Computed values

Within HSE06 hybrid DFT, As on Si's site next to C on Si's site in alpha-quartz SiO2 [P3221] (charge 0, spin 1/2, about C1 symmetry, nucleus: O with 1 Si at 1.62 Å and 1 As at 1.81 Å, 1.81 Å from the atom with the most spin) (remark: this charge is never the stable one) is found to have a smallest-magnitude principal value of the ¹⁷O hyperfine tensor of -82.5 MHz, a ¹⁷O HFC principal value Aii (second largest in magnitude) of -82.8 MHz, an oxygen-17 hyperfine interaction tensor eigenvalue farthest from zero of -188 MHz and an A_iso^core(¹⁷O) of 27.7 MHz.
Within HSE06 hybrid DFT, manganese at the hafnium position (Mn_Hf) in m-hafnium dioxide (charge +2, spin 5/2, about C1 symmetry, nucleus: O with 3 Hf at 2.05 to 2.12 Å, 5.23 Å from the atom with the most spin) is found to have a smallest-magnitude principal value of the ¹⁷O hyperfine tensor of 0.36 MHz, a ¹⁷O HFC principal value Aii (second largest in magnitude) of 0.45 MHz, an oxygen-17 hyperfine interaction tensor eigenvalue farthest from zero of -8.86 MHz and an A_iso^core(¹⁷O) of 2.57 MHz.